Simulation summary

the reaction (CH3)2NNH2* → N(CH3)2* + NH2* on Ru(0001) precovered with 1.9 (MeCp) per nm² (periodic surface cell of 1.59 square nanometres) was studied in optB88-vdW//rev-vdW-DF2 (remark: the same calculation in rev-vdW-DF2 missed its lab check on clean surfaces' barriers; the clean surface's cell may differ in width), where its TS energy shift, covered minus clean surface, gas-referenced equals 0.46 eV. Within r2SCAN, an O vacancy near the interface of Al2O3 on As-terminated GaAs(001) (1.8 Å into the amorphous Al2O3 from interface 1, the upper As-terminated (001) face of GaAs against Al2O3) (remark: one site in one model; shallow levels aren't counted) is found to have a stable charge state q for E_F anywhere in the GaAs band gap of 0.00 e. A Ta atom (in Cl4Ta; bonded to 4 Cl, and to 2 N of the surface) of reacted TaCl5 (split into Cl4Ta (on Al and N) and Cl (on Al)) on bare AlN(10-10) surface (θ = 1.08 nm⁻²) was studied in HSE06 ΔSCF on r²SCAN+rVV10 geometries (remark: its lab check passed, but had no case like this; its calibration, in a metal, may not carry over; other products may be lower; less sure for a transition metal in a compound), where its E_B(Ta 4f7/2) (adsorbate-free surface E_vac = 0, calibrated to one experimental line) equals 30.77 eV. Within r²SCAN+rVV10//rev-vdW-DF2, the reaction SiCl* → Cl* + Si* on Si-terminated NiSi2(111) precovered with 15.6 Si per nm² (1.15 nm² cell) (remark: the same calculation in rev-vdW-DF2 missed its lab check on clean surfaces' barriers; the barrier may be too high, as the path starts above the reactants' lowest state) is found to have a TS energy shift, covered minus clean surface, gas-referenced of 1.03 eV. Within LAK on r²SCAN geometries, AlP (F-43m) with C on 1.56% of the P sites (3.8×10²⁰ cm⁻³) (periodic array of neutral dopants, at the undoped r2SCAN lattice, no spin-orbit coupling) (remark: the same calculation in HSE06 missed its lab check) is found to have a hole optical effective mass of 0.675 m_e and an unscreened plasma frequency of 0.881 eV. Within HSE06, Ga on As's site near the interface of HfO2 on GaAs(110) (1.1 Å into the GaAs from interface 1, the upper (110) face of GaAs against HfO2, at a site bonded to 3 Ga + 1 Hf) (remark: one site in one model; this method missed its lab check) is found to have an effective correlation energy U_eff at charge state +1 of 0.08 eV. Vacancy-mediated antimony diffusion in cubic tantalum carbide (Fm-3m, cubic) (occupying the Ta lattice site, associated with a missing Ta atom) was studied in PBEsol on r²SCAN geometries (remark: not checked against measurements; activation energies built on it missed their lab check), where its 3D migration barrier equals 5.41 eV and its highest saddle-point energy for solute jumps, relative to the most stable solute–vacancy pair equals 2.76 eV. Within optB86b-vdW on r²SCAN geometries, vacancy-mediated bismuth diffusion in hexagonal pentatitanium trisilicide (P6_3/mcm, hexagonal) (occupying the Ti lattice site, associated with a missing Ti atom) (remark: not checked against measurements) is found to have an impurity–vacancy binding energy (positive if attractive) of 0.40 eV.